First-principles data

wurtzite AlN, iridium at the aluminum position (IrAl), charge -2, spin 1, about C3v symmetry, nucleus: N with 3 Al at 1.84 Å and 1 Ir at 2.03 Å, 2.03 Å from the atom with the most spin by HSE06 hybrid DFT → smallest-magnitude principal value of the ¹⁴N hyperfine tensor -2.91 MHz, principal component of A(¹⁴N) with the second-largest magnitude 3.22 MHz, largest-magnitude principal component of the nitrogen-14 hyperfine interaction 3.22 MHz, core contribution to A_iso(¹⁴N) -2.75 MHz
RuTi in Pm-3m, Ge migration by the vacancy mechanism, on Ti's site, paired with a vacancy of Ti, rich limits set by the pure elements or spontaneous vacancies, ignoring other compounds by PBEsol on r²SCAN geometries (remark: the same calculation in r2SCAN missed its lab check; an upper bound; diffusion in real samples may be far faster) → diffusion activation energy at the equilibrium vacancy concentration under Ru-rich conditions 4.89 eV, diffusion activation energy at the equilibrium vacancy concentration under Ti-rich conditions 6.40 eV
α-quartz SiO2(10-10) at 7.6 vicinal silanol groups/nm², etch step (*O)2Si(OH)2 + H2O(g) + H2O(g) → (*O)Si(OH)3 + *OH + H2O(g) (H2O breaking the Si-O back bond, with a second H2O as the proton's relay; once the site has reacted with 1 H2O), supercell cross-section 1.31 nm² by HSE06-D3(BJ)//r²SCAN+rVV10 with a ωB97M-V cluster correction (remark: not checked against measurements; a better way to the gas may need less) → desorption energy E_des of the volatile product 0.43 eV
cubic BN in #216, pair made of beryllium at the boron position and sulfur at the nitrogen position (BeB–SN), charge 0, atom: B with 3 N at 1.54 Å and 1 S at 1.77 Å, 1.8 Å from the defect by HSE06 ΔSCF on r²SCAN geometries (remark: such values missed their lab check, which had only other elements) → B 1s binding energy shift with respect to the pristine bulk -0.21 eV